First-principles data

triclinic NaH₂F₃ (space group P-1, No. 2) was studied in r2SCAN+rVV10, where its volume per atom equals 9.9 Å³ per atom.

SF2 (space group P41212) was studied in r2SCAN+D4, where its volume per atom equals 18.0 Å³ per atom.

Within DFT (PBEsol), tetragonal RbOH·2H₂O (space group I4mm, No. 107) is found to have a volume per atom of 9.6 Å³ per atom.

Within r2SCAN meta-GGA, tetragonal KNiO (space group I4/mmm, No. 139) is found to have a volume per atom of 19.2 Å³ per atom.

orthorhombic Sr₂ZnBi₂ (space group Pmmn, No. 59) was studied in r2SCAN+rVV10, where its volume per atom equals 33.2 Å³ per atom.

Within r2SCAN meta-GGA, cubic Fe₂CoNi (space group Pm-3m, No. 221) is found to have a volume per atom of 11.4 Å³ per atom.

Within DFT (PBE), triclinic Pb₂Cu₂F₁₅ (space group P-1, No. 2) is found to have a volume per atom of 17.1 Å³ per atom.

Within PBE0, monoclinic CaZr₂F₁₀ (space group C2/m, No. 12) is found to have a volume per atom of 17.9 Å³ per atom.

tetragonal BaSrNbMoO₆ (space group P4/nmm, No. 129) was studied in r2SCAN meta-GGA, where its volume per atom equals 13.4 Å³ per atom.

hexagonal Ra₂GdWO₆ (space group P6₃/mmc, No. 194) was studied in r2SCAN+U, where its volume per atom equals 16.3 Å³ per atom.

Within r2SCAN+U, monoclinic KMnAlO₄ (space group P2/m, No. 10) is found to have a volume per atom of 12.6 Å³ per atom.

hexagonal ScMnGa (space group P-62m, No. 189) was studied in r2SCAN meta-GGA, where its volume per atom equals 17.9 Å³ per atom.

Within r2SCAN meta-GGA, cubic MnCoIrGe (space group F-43m, No. 216) is found to have a volume per atom of 13.0 Å³ per atom.

tetragonal TlHgOF₃ (space group P4/nmm, No. 129) was studied in DFT (PBE), where its volume per atom equals 14.6 Å³ per atom.

Within r2SCAN meta-GGA, GdOCl (space group P4/nmm) is found to have a volume per atom of 17.4 Å³ per atom.

Within r2SCAN meta-GGA, tetragonal SmGaGe (space group I4₁md, No. 109) is found to have a volume per atom of 21.4 Å³ per atom.